{"compound": "orthorhombic MgIn2Br3Cl", "space_group": "Immm, No. 71", "method": "r²SCAN+rVV10", "V/N [A^3/atom]": 30}
{"compound": "tetragonal Ni2AuIn", "space_group": "I-4m2, No. 119", "method": "DFT-r2SCAN", "average Bader charge of Ni [e]": 0.00, "average Bader charge of Au [e]": -0.71, "average Bader charge of In [e]": 0.72}
{"compound": "orthorhombic Ac3WO7", "space_group": "Cmcm, No. 63", "method": "r²SCAN+U", "⟨V_Bader⟩(Ac) [Å3]": 21.6, "⟨V_Bader⟩(W) [Å3]": 10.5, "⟨V_Bader⟩(O) [Å3]": 15.1}
{"compound": "monoclinic Pd(NH3)4Cl2·4NH3", "space_group": "P21/c, No. 14", "method": "r²SCAN+rVV10 shifted to the HSE06 gap", "static refractive index n(0)": 1.58, "electronic dielectric constant": 2.48, "index of refraction n for 589 nm light": 1.59, "birefringence Δn at long wavelengths": 0.021, "Δn(589 nm)": 0.023, "Abbe number": 50}
{"compound": "orthorhombic Cs5SbS4F2", "space_group": "Amm2, No. 38", "method": "r²SCAN+rVV10 shifted to the HSE06 gap", "n (E ∥ a, λ = 589 nm)": 1.84, "n_b(589 nm)": 1.82, "refractive index for 589 nm light polarised parallel to the c-axis": 1.84}
{"compound": "Pd2Pt3B2", "space_group": "C2/m", "method": "DFT-r2SCAN", "⟨V_Bader⟩(Pd) [Å3]": 14.9, "⟨V_Bader⟩(Pt) [Å3]": 16.4, "⟨V_Bader⟩(B) [Å3]": 6.0}
{"compound": "C44H26", "space_group": "P-1", "method": "r²SCAN+rVV10", "hole eff. mass (12° from [111]) [mₑ]": 0.67, "hole eff. mass (15° from [01−1]) [mₑ]": 1.4, "effective mass of holes at 10° to the a-axis [mₑ]": 4.0}
{"compound": "La2Zn3InAl4", "space_group": "P-4m2", "method": "DFT-r2SCAN", "Re(ε) at 633 nm": 1.8, "imaginary part of the dielectric function at 633 nm": 29}